According to r2SCAN + transition-state theory with a kT/h prefactor, a near-interface Si dangling-bond defect backed by one Si and two O in SiO2 on Si(001) (model 2) (0.9 Å into the amorphous SiO2 from interface 1, total charge 0, reaction: Si-H + H2O → Si-OH + H2) (remark: one path at one site in one model; the products have a lower arrangement; not checked against measurements) has a log10 of the ZPE-corrected reverse rate constant in s⁻¹ at 125 °C of -4.5 and a log10 of the ZPE-corrected reverse rate constant in s⁻¹ at 400 °C of 2.9.